Computed values

Q: What does PBEsol give for Ta2O5 (Pmmn)?
A: The a-axis lattice constant is 3.838 Å, the b-axis length is 12.99 Å and the length of lattice vector c is 3.869 Å.

Q: What does LDA give for Sc3AlIn2N6 (C2/m) (remark: doubtful)?
A: The direction-averaged hole mass m_h (harmonic mean) is 0.325 m0.

Task: estimate the SevenNet-l3i5 (machine-learned potential) result for ordered Ge0.5Si0.5O2 (C2).
Answer: average volume per atom 17 Å³ per atom

Task: estimate the LDA result for the (010) surface of IrPtGeSi (Pmn21) (11.0 Å film) (remark: doubtful: it includes the strain energy of another functional's geometry).
Answer: surface formation energy 2.4 J/m2

Task: estimate the PBEsol+D3(BJ) result for substitutional P on the O site (next to 1 Ga and 3 In) in GaZnInO4 (R3m) (1 in 16).
Answer: net μ_spin per cell 0.970 Bohr magnetons and maximum local spin moment 0.255 Bohr magnetons

Q: What does PBEsol give for the (100) surface of GaAl6 (C2/m) (4.7 Å film)?
A: The electron work function is 4.2 eV.

Task: estimate the PW91 result for the (010) surface of TiSi (Cmmm) (6.3 Å film).
Answer: calculated energy gap 0.0 eV
As measured, bulk TiSi (Pnma) has a band gap of 0 eV (metallic, no gap).

Task: estimate the PBEsol result for the (001) surface of CaC2-type BaO2 (16.9 Å film).
Answer: calculated lowest direct band-gap energy E_dir 2.070 eV

Q: What does AM05 give for a sheet of WMoTe4 (Cm) (2 layers)?
A: The calculated energy gap is 1.0 eV.

Task: estimate the MS2 result for a (110) film of GaAs (about 8 Å thick, with P for the outermost As).
Answer: ionization potential 5.4 eV

Q: What does PET-OMat-S (machine-learned potential) give for SnSi2CGe2 (Imm2)?
A: The minimum optical phonon frequency ω_min at the Γ point (imaginary modes negative) is 71.49 cm-1.

Task: estimate the PBE+D3(BJ) result for a sheet of Ga2TeSe (Cm) (1 layer) (remark: doubtful).
Answer: EA 3.7 eV

Task: estimate the PBEsol result for the (100) surface of Si3GeSn2 (Imm2) (6.2 Å film, hydrogen-capped).
Answer: γ (relative to bulk and molecular H2) 0.258 J/m2

Q: What does rSCAN give for neutral antisite As on the In sublattice in InAlPAs (R3m) (28-atom cell, from the pure elements) (remark: doubtful: it includes the strain energy of another functional's geometry)?
A: The formation energy is 2.2 eV.

Q: What does PBEsol give for a (11-20) film of AsP (about 9 Å thick, with Sb for the outermost As)?
A: The mean nearest-neighbour (NN) spacing is 2.405 Å, the distance between the outermost atomic planes is 7.659 Å and the distance from a substituent to the closest unsubstituted atom of the slab is 2.485 Å.

Q: What does PBEsol give for a neutral N monovacancy (site 1 of 4) in TiNb7N8 (Pmm2) (32-atom cell)?
A: The density of states within about 0.4 eV of the Fermi energy is 0.315 states/eV per atom.

Q: What does PBE give for beta-NiAs2?
A: The density of states within about 0.4 eV of the Fermi energy is 0.356 states/eV per atom.

Q: What does PBE+D3(BJ) give for a sheet of AlVSe4 (P2/m) (2 layers)?
A: The mean nearest-neighbour (NN) spacing is 2.464 Å, the distance between the outermost atomic planes is 8.995 Å and the average layer-to-layer distance is 5.917 Å.

Task: estimate the HSEsol result for substitutional Sb on the Te site in WMoSe3Te (P3m1) (1 in 4).
Answer: calculated gap between the highest occupied and lowest unoccupied levels 0.000 eV

Q: What does PBE give for the (110) surface of NbFeSb (F-43m) (8.4 Å film) (remark: doubtful)?
A: The surface formation energy is 1.9 J/m2.

Q: What does SevenNet-l3i5 (machine-learned potential) give for a neutral Sb monovacancy in SnBiSbSe4 (R3m) (28-atom cell, from the pure elements) (remark: doubtful: it includes the strain energy of another functional's geometry)?
A: The formation energy is 0.6 eV.

Q: What does PBEsol give for substitutional Hf on the Th site in ThTiB4 (Cmmm) (1 in 4)?
A: The energy of substitution is 0.2 eV.

Q: What does PBEsol give for Al4PAs3 (Amm2)?
A: The a-axis lattice constant is 3.979 Å, the b-axis length is 7.959 Å, the length of lattice vector c is 11.26 Å, the volumetric mass density is 3.388 g/cc, the mean nearest-neighbour (NN) spacing is 2.417 Å and the average distance from Al to its 4 nearest neighbors is 2.437 Å.

Q: What does PET-MAD-S 1.6+D3(BJ) (machine-learned potential) give for the (010) surface of Si2GeN4 (P21/m) (5.9 Å film)?
A: The surface formation energy is 2.9 J/m2.

Task: estimate the PBE result for substitutional S on the P site (site 1 of 4) in ordered AlP0.8As0.2 (R3m) (1 in 12) (remark: doubtful).
Answer: energy of substitution 0.5 eV

Task: estimate the PBE result for the (11-20) surface of ordered Zn0.5Hg0.5Te (R3m) (9.0 Å film).
Answer: mean nearest-neighbour (NN) spacing 2.686 Å, height difference between the highest and lowest nuclei in the film 7.614 Å and minimum nearest-neighbour distance 2.628 Å

Q: What does PBEsol give for Ti2CN (Pmmn)?
A: The density of states within about 0.4 eV of the Fermi energy is 0.288 states/eV per atom.

Task: estimate the LDA result for Ag4Br3Cl (Pm-3m) (remark: doubtful: it includes the strain energy of another functional's geometry).
Answer: energy relative to the composition-weighted average of AgBr and AgCl in their Fm-3m forms 6.392 meV atom⁻¹

Q: What does PBE give for the (11-20) surface of AgBiS2 (R-3m) (8.1 Å film)?
A: The calculated lowest direct band-gap energy E_dir is 1.076 eV.

Q: What does revPBE give for the (001) surface of Si-II (4.6 Å film)?
A: The density of states within about 0.2 eV of the Fermi energy is 0.415 states/eV per atom.

Q: What does MACE-MPA-0 (machine-learned potential) give for ordered Si0.75Ge0.25O2 (P3)?
A: The average volume per atom is 17 Å³ per atom.

Q: What does LDA give for a sheet of Hf3S2Se2Te2 (C2/m) (2 layers)?
A: The electron work function is 5.2 eV.